DFT results

Rb2K2BeAs2 (R-3m) by TM => volume per atom 35.5 A^3/atom
wurtzite cadmium monoxide (P63mc), +4.5% biaxial (10-10) strain at constant perpendicular cell length by vdW-DF3-opt2 => strain energy per atom 38.16 meV per atom, average of the two in-plane principal stresses (tension taken as positive) 7.647 GPa
K2Na2Cd4Bi3As (I4mm) by HSE => calculated band-gap energy 0.00 eV
K2GaAlO4 (I-4) by MACE-MPA-0 (machine-learned potential) (remark: without LO-TO splitting) => highest phonon wavenumber at q = 0 (without LO–TO splitting) 768 cm^-1
Be2Zn3Se4Te (R3m), (11-20) in-plane biaxial strain of -1% by GGA-PBEsol => volume per atom 20.9 A^3/atom
Ga4AlP2BiSb2 (Cm) by HSE12s (remark: doubtful) => average electron effective mass 0.07 mₑ
CuInSTe (I212121) by revM11 => calculated minimum direct band gap 5.136 eV
V2Pd8NiRu (C2/m), ε_[010] = +0.8%, uniaxial by PET-OMat-S (machine-learned potential) => volume per atom 14.4 A^3/atom